Computed values

Q: What does DFT (r2SCAN) give for CaCu5In (space group Pnma)?
A: The magnetization M is 0.0 μ_B/atom.

Task: estimate the hybrid DFT (HSE06) result for La2MgHfO6 (space group R-3).
Answer: magnetization M 0.0 μ_B/atom

Task: estimate the DFT (r2SCAN) result for Co10Ge3O16 (space group R-3m) (remark: the magnetic order is undecided).
Answer: magnetization M 0.2 μ_B/atom

Task: estimate the DFT (r2SCAN) result for MgTi3Ni4 (space group R-3m) (remark: the magnetic order is undecided).
Answer: magnetization M 0.0 μ_B/atom